Calculated properties

formula & symmetry & case & theory & remark & E$_{form}$ (E$_{F}$ at midgap) [eV] \\
\hline
BaCu2GeSe4 & P3121 & interstitial H, in the growth that favours it most & r2SCAN+rVV10 with HSE06 band edges & further charges may be stable & 1.55 \\
Rb3PdH5 & P4/mbm & interstitial Cu, in the growth that favours it most & r2SCAN with HSE06 band edges & - & 0.89 \\
TmAgSe2 & P212121 & Zr on Tm's site, in the growth that favours it most & r2SCAN with HSE06 band edges & - & 0.88 \\
SrPTe$_{3}$ & P2$_{1}$/c & carbon replacing phosphorus (C$_\text{P}$), in the growth limit that most favours this defect & r2SCAN+rVV10 with HSE06 band edges & - & 2.22 \\